Simulation summary

AuSn [P21/m] / MACE-MPA-0 (machine-learned potential) / energy relative to the P63/mmc structure 11.08 meV/atom
Cd3MnSe4 [#160] / HSE12s (remark: not the ground state) / lowest optical phonon at the zone centre (negative if imaginary) 30.12 cm⁻¹